{"compound": "UMgPb₂O₆", "space_group": "P2₁/c, #14", "method": "DFT (r2SCAN)", "K/μ": 2.01, "longitudinal sound velocity [km s⁻¹]": 3.95, "shear-wave speed cs [km s⁻¹]": 2.16, "Debye sound velocity vD [km s⁻¹]": 2.41, "Debye temperature TD [K]": 296, "κL,min [W/m·K]": 0.79}